When the reaction CCCC* → 2 C2* on Ni/Si-terminated NiSi(111) is calculated with optB88-vdW//rev-vdW-DF2 (remark: the same calculation in rev-vdW-DF2 missed its lab check; the saddle has no imaginary mode on a rigid slab), the activation barrier relative to the adsorbed reactant is 1.51 eV.
When the elementary step cyclo[CCHCHCHCHCH]_ads → cyclo[CCCHCHCHCH]_ads + H_ads at the Al-terminated Al3Ti(110) surface is calculated with r2SCAN+rVV10//rev-vdW-DF2 (remark: the same calculation in rev-vdW-DF2 missed its lab check), the activation barrier relative to the adsorbed reactant is 0.91 eV.
We ran RPBE//rev-vdW-DF2 on the dissociation of adsorbed SiH3N(C(CH3)(NCH(CH3)2))(CH(CH3)2) into adsorbed iPr-amd and adsorbed SiH3 on Co/Si-terminated CoSi(100) (iPr-amd: N,N'-diisopropylacetamidinate) (remark: a lower path, on which other bonds change too, may exist; it probably has a faster way to split) and found that its activation barrier relative to the adsorbed reactant is 1.79 eV and its apparent activation barrier, referenced to the gas-phase reactant is 1.55 eV.
When the reaction CH3CH(CH3)NC(CH3)(O)NCH(CH3)CH3* → iPr-amd* + O* on Co(0001) (iPr-amd: N,N'-diisopropylacetamidinate) is calculated with optB88-vdW//rev-vdW-DF2 (remark: the same calculation in rev-vdW-DF2 missed its lab check), the activation barrier relative to the adsorbed reactant is 0.13 eV.
When the reaction Co(iPr-dad)2* → Co(iPr-dad)* + iPr-dad* on Si-terminated CoSi2(111) precovered with 4.0 I per nm² (1.49 nm² cell, iPr-dad: 1,4-diisopropyl-1,4-diazabutadiene) is calculated with rev-vdW-DF2 (remark: this method missed its lab check on clean surfaces' barriers; the path may rise further; only an estimate, as no saddle converged), the activation barrier relative to the adsorbed reactant is 1.76 eV and the apparent activation barrier, referenced to the gas-phase reactant is 0.45 eV.
When the reaction CHNH2* → CNH2* + H* on Ru(0001) is calculated with optB88-vdW//rev-vdW-DF2 (remark: the same calculation in rev-vdW-DF2 missed its lab check), the activation barrier relative to the adsorbed reactant is 0.21 eV.
When the Al(CH3)2ClI* → Al(CH3)ClI* + CH3* step on the Al-terminated (110) facet of γ-TiAl is calculated with r2SCAN+rVV10//rev-vdW-DF2 (remark: the same calculation in rev-vdW-DF2 missed its lab check; the slab's lower magnetic state isn't used), the activation barrier relative to the adsorbed reactant is 1.21 eV.
We ran r2SCAN+rVV10//rev-vdW-DF2 on the reaction MoH2(cyclo[CCHCHCHCH])(Cp)* → MoH2(Cp)* + cyclo[CCHCHCHCH]* on Si-terminated Mo3Si(110) (remark: the same calculation in rev-vdW-DF2 missed its lab check) and found that its activation barrier relative to the adsorbed reactant is 0.86 eV.
When cyclo[CCHCHCHCH]* → cyclo[CCCHCHCH]* + H* on Al/Ir-terminated IrAl(110) is calculated with RPBE//rev-vdW-DF2, the activation barrier relative to the adsorbed reactant is 0.50 eV.
When the dissociation of adsorbed cyclo[CH(SiH3)CHCHCHCH] into adsorbed Cp and SiH3 on Si-terminated PtSi(011) (lattice parameters b < a < c) is calculated with rev-vdW-DF2 (remark: this method missed its lab check), the activation barrier relative to the adsorbed reactant is 1.53 eV and the apparent activation barrier, referenced to the gas-phase reactant is -0.49 eV.
When the reaction CoH(PF2)(PF3)2* → CoH(PF3)2* + PF2* on Al/Co-terminated CoAl(110) is calculated with rev-vdW-DF2 (remark: this method missed its lab check; the program warned about an electronic state), the activation barrier relative to the adsorbed reactant is 0.68 eV.
When SiI2CH3* → CH3* + SiI2* on Si-terminated C54-TiSi2(111) is calculated with r2SCAN+rVV10//rev-vdW-DF2 (remark: the same calculation in rev-vdW-DF2 missed its lab check), the activation barrier relative to the adsorbed reactant is 1.01 eV.
When the loss of one H atom from adsorbed CH3CH(CH2)OH to the Cu(111) surface, leaving CH3C(CH2)OH* and H* is calculated with RPBE//rev-vdW-DF2, the activation barrier relative to the adsorbed reactant is 0.95 eV.
We ran rev-vdW-DF2 on the surface reaction RhCl(PF3)2_ads → Rh(PF3)2_ads + Cl_ads on Rh(111) with 3.8 × 10¹⁴ cm⁻² of preadsorbed NH (surface cell area 1.57 nm²) (remark: this method missed its lab check on clean surfaces' barriers; it may split as it lands) and found that its activation barrier relative to the adsorbed reactant is 0.41 eV.
When loss of one Cl atom from adsorbed WCl3 to the surface, forming WCl2* and Cl*, on Si-terminated WSi2(112) in the tetragonal phase is calculated with optB88-vdW//rev-vdW-DF2 (remark: the same calculation in rev-vdW-DF2 missed its lab check), the activation barrier relative to the adsorbed reactant is 0.00 eV.
We ran r2SCAN+rVV10//rev-vdW-DF2 on CH2CH(a) → CH2C(a) + H(a) on Al3Sc(111)-Al/Sc (remark: the same calculation in rev-vdW-DF2 missed its lab check) and found that its activation barrier relative to the adsorbed reactant is 1.10 eV.
We ran RPBE//rev-vdW-DF2 on the reaction Ti(CH3CH(CH3)OH)(CH3CH(CH3)O)2N* → Ti(CH3CH(CH3)O)2N* + CH3CH(CH3)OH* on N/Ti-terminated TiN(100) and found that its activation barrier relative to the adsorbed reactant is 0.16 eV.
We ran r2SCAN+rVV10//rev-vdW-DF2 on Mo–(CH3)3CN bond cleavage in adsorbed Mo((CH3)3CN) on Mo(321), with both fragments staying adsorbed (remark: the same calculation in rev-vdW-DF2 missed its lab check) and found that its activation barrier relative to the adsorbed reactant is 0.72 eV.
When CH2NCH2CH2N(a) → CHNCH2CH2N(a) + H(a) on NiAl(110)-Al/Ni is calculated with RPBE//rev-vdW-DF2, the activation barrier relative to the adsorbed reactant is 0.82 eV.
When the reaction CH3CHCHC* → CH2CHCHC* + H* on Al-terminated RuAl(100) is calculated with optB88-vdW//rev-vdW-DF2 (remark: the same calculation in rev-vdW-DF2 missed its lab check; the barrier may be too low, as DFT didn't follow the whole path), the activation barrier relative to the adsorbed reactant is 1.26 eV.
We ran r2SCAN+rVV10//rev-vdW-DF2 on the decomposition of adsorbed SiBr2 to adsorbed SiBr and adsorbed Br on the silicon-terminated (10-11) face of hexagonal MoSi2 (remark: the same calculation in rev-vdW-DF2 missed its lab check) and found that its activation barrier relative to the adsorbed reactant is 0.21 eV and its apparent activation barrier, referenced to the gas-phase reactant is -2.58 eV.
We ran RPBE//rev-vdW-DF2 on the reaction CO* → C* + O* on Ir(111) precovered with 3.9 CH per nm² (surface cell area 1.03 nm²) and found that its activation barrier relative to the adsorbed reactant is 3.75 eV, its reverse barrier height, Eb,rev, from products at infinite separation on the surface is 1.71 eV, its apparent activation barrier, referenced to the gas-phase reactant is 2.19 eV and its coverage-induced shift of the transition-state energy from its clean-surface value, both relative to the gas phase is 0.50 eV.
When the reaction SiICH3* → SiCH3* + I* on Si-terminated NbSi2(10-12) is calculated with optB88-vdW//rev-vdW-DF2 (remark: the same calculation in rev-vdW-DF2 missed its lab check), the activation barrier relative to the adsorbed reactant is 0.01 eV.
When the loss of one H atom from adsorbed WO(C2H5)Cl3 to the W(110) surface, leaving WO(C2H4)Cl3* and H* is calculated with optB88-vdW//rev-vdW-DF2 (remark: the same calculation in rev-vdW-DF2 missed its lab check), the activation barrier relative to the adsorbed reactant is 0.71 eV.